DFT results

Crystal  Space group  Method  Result
C5H12Cl2N4OZn  P-1  r2SCAN+rVV10  electron mass (at 10° from [011]) 2.4 m_e; electron mass (at 5° from a) 10 m_e; electron mass (at 14° from [01−1]) 14 m_e
ZrPd6Au2  P42/mnm  r²SCAN  interband ε2 (3 eV) 21; interband ε2 (5 eV) 5.9
La2NiN3  Immm  r²SCAN  wavelength (dip in reflectance) 390 nm; reflectance (dip in reflectance) 24 %
KV5Se8  Cm  r²SCAN  mean electron mass 3.00 m_e